First-principles data

OH-terminated amorphous SiO2 (4.1 OH nm⁻²), band of the symmetric Si-O stretch of OH bonded to Si (one mode per cell) at the reacting site before the step O-H* + (O)2Hf(C5H5)(NMe2)* → (O)3Hf(C5H5)* + HNMe2 (earlier: HfCp(NMe2)3 binds at O-H and loses NMe2 as HNMe2, then the grafted group loses NMe2 as HNMe2 to another O-H), 1.5 nm² cell; r2SCAN+rVV10 (remark: one small patch, and a learned potential made the glass); average bond length for the stretching mode: 1.628 Å; Cartesian IFC between the bonded atoms in the bond direction: 25.9 eV/Å²; band composition (share of the assigned motion): 67 %
a-Si3N4 surface (4.3 NH2 nm⁻², 4.3 NH nm⁻²), band of the symmetric N-H stretch of weakly hydrogen-bonded NH2 bonded to Hf and Si (mixed with the symmetric N-H stretch of weakly hydrogen-bonded NH2 bonded to Si; one mode per cell) at the reacting site after the step N-H* + HfCl4 → N-HfCl3* + HCl, 1.2 nm² cell; rev-vdW-DF2 (remark: one small patch, and a learned potential made the glass; the product may have lower forms); average bond length for the stretching mode: 1.026 Å
H-passivated Si(100)-2×1 surface made up of H–Si–Si–H dimers, band of the Si-C stretch of CH bonded to two C and Si (mixed with the motion of the slab's own bonds; one mode per cell) at the reacting site after the step Si-H* + CoCp2 → Si-C5H5* + CoH(C5H5), 1.2 nm² cell; rev-vdW-DF2 (remark: the product may have lower forms); average bond length for the stretching mode: 1.942 Å